formula; symmetry; theory; remark; result
ZrPt₂S₂Se₄; C2/m; HSE06+D3(BJ); -; bulk elastic modulus 50 GPa
Ti₅Rh; P4/mmm; PET-OMAD-S (machine-learned potential); without LO-TO splitting; top zone-centre optical mode 285 cm^-1